Computed values

We ran HSE on CdHg2Zn2S5 in R3m and found that its calculated band-gap energy is 1.49 eV.